- F diffusion into the Sc-terminated ScSi(010) surface, axes c < a < b, the most weakly bound atom of an adsorbed layer of 10.3 F atoms/nm² (6 per cell), with the others left on the surface, from its most stable site up to 2.15 Å deep to that 2.15 to 4.3 Å deep: BEEF-vdW + harmonic transition-state theory on rescaled rev-vdW-DF2 geometries and vibrations (remark: not checked against measurements; metastable, as a structure with another adatom moved lies lower; a whole plane shifted sideways, so it may depend on the slab's size; a lower minimum on the outer side makes the barrier from there higher; the saddle leads to a state with a displaced host atom; the saddle leads to a state with another adatom moved) decimal logarithm of the rate constant k in reciprocal seconds at 200 °C -1.3, decimal logarithm of the rate constant k in reciprocal seconds at 300 °C 1.1, decimal logarithm of the rate constant k in reciprocal seconds at 400 °C 2.8
- oxygen interstitial defect in a-In-Ga-O, In/Ga = 1/2, at a site where it rests at charge 0 as a peroxide ion, with O bonded to Ga at 1.95 Å, In at 2.18 Å, and O bonded to In at 2.14 Å, In at 2.15 Å: HSE06 (relaxed in HSE06) (remark: a learned potential made the glass; not checked against measurements, and a related check on crystals missed; the RPA puts such levels lower in energy; one site in one model; includes a lasting rearrangement of the glass) transition level ε(0/−2) measured down from the CBM 1.06 eV